1T-TiS₂, ε_[0001] = +1%, uniaxial by sX-LDA → calculated Eg^dir 1.087 eV